Crystal  Symmetry  System  Theory  Remark  Surface energy [J/m2]
Mo2SiGe  P21, No. 4  (100)-oriented surface, 14.8 Å thick  r²SCAN  -  1.9
Cd4ZnTe5  R3m  (11-20) surface, 4.5 Å film  GGA-PBEsol  -  0.2
Pd2GeSi  Pmc21, No. 26  (010)-oriented surface, 18.8 Å thick  r²SCAN  doubtful: it includes the strain energy of another functional's geometry  1.6
Ti2N2O  Cc, No. 9  (010)-oriented surface, 7.7 Å thick  DFT-LDA  doubtful: it includes the strain energy of another functional's geometry  1.5